First-principles data

crystal & case & functional & remark & ΔEB(Ni 2p3/2) relative to the substrate line [eV] & initial-state part of BE(Ni 2p3/2) − BE(substrate Ni 2p3/2) [eV] & relaxation contribution to the Ni 2p3/2 chemical shift with respect to the substrate peak [eV] \\
\hline
clean (010) face of orthorhombic NiSi (Pnma, shortest axis b) & surface Ni atom (bonded to 4 Si, and to Mg of the adsorbate; level with the adsorbate-free surface's top heavy atom) beside intact adsorbed MgCp2, at a coverage of 0.89/nm² & r2SCAN ΔSCF on r2SCAN+rVV10 geometries & its lab check passed, but had no case like this; the thin slab distorts; the surface is metastable, as it has a lower form; partly dissociated, with a bond stretched by over 18%; at best metastable, as a reacted form is lower & -0.69 & -0.79 & 0.10 \\